Calculated properties

- Hf2ZrSe3Te3 (space group P3m1): PBE+D3(BJ) average volume per atom 26.6 Å³ per atom
- Cu<sub>3</sub>PAs (space group P-6m2): PET-MAD-S 1.6 (machine-learned potential) average volume per atom 17.1 Å³ per atom